Simulation summary

an uncharged 180° domain wall in an SnS-type monolayer of GeSe, at +2% strain along the armchair axis with the other axis held, started between two rows, two walls per 10 cells by GGA-PBEsol (remark: not checked against measurements; the wall may be at a saddle, and functionals differ widely) -> domain wall energy (negative if stripe domains are favored) 46.86 meV/Å, wDW from the steepest inter-row gradient 8.0 Å, maximum polar displacement between domain walls normalized to the single-domain value 0.95
uncharged 180° domain wall in an SnS-type monolayer of Pb2STe (Pb and S above, Pb and Te below), started on a row with a lower metal, two walls per 10 cells by GGA-PBEsol (remark: not checked against measurements; the wall may be at a saddle, and functionals differ widely) -> domain wall energy (negative if stripe domains are favored) 15.22 meV/Å, wDW from the steepest inter-row gradient 5.4 Å, maximum polar displacement between domain walls normalized to the single-domain value 1.01
an uncharged 180° domain wall in an NbOI2-type monolayer of TiOI2, started between two chains, two walls per 2 cells by LDA (remark: not checked against measurements; the gap closes, so it's sensitive to the k-mesh; the wall may be at a saddle, and functionals differ widely) -> domain wall energy (negative if stripe domains are favored) 0.10 meV/Å
uncharged 180° domain wall in an SnS-type monolayer of SiS, wall initially centred on an upper-metal row, two walls per 6-cell supercell by LDA (remark: not checked against measurements; the wall may be at a saddle, and functionals differ widely) -> domain wall energy (negative if stripe domains are favored) 259.01 meV/Å, maximum polar displacement between domain walls normalized to the single-domain value 1.04
an uncharged 180° domain wall in an SnS-type monolayer of Ge2SSe (Ge and S above, Ge and Se below), started between two rows, two walls per 10 cells by GGA-PBEsol (remark: not checked against measurements; the wall may be at a saddle, and functionals differ widely) -> domain wall energy (negative if stripe domains are favored) 48.22 meV/Å, wDW from the steepest inter-row gradient 6.1 Å, maximum polar displacement between domain walls normalized to the single-domain value 0.97